Simulation summary

Calculations on a freestanding 1.29 nm (001) film of Pt₂Si (I4/mmm, no. 139) (9 atomic planes, top and bottom surfaces terminated by silicon) with RPBE on rescaled r²SCAN geometries (remark: this method missed its lab check on elements' work functions) yield a Φ of 4.84 eV.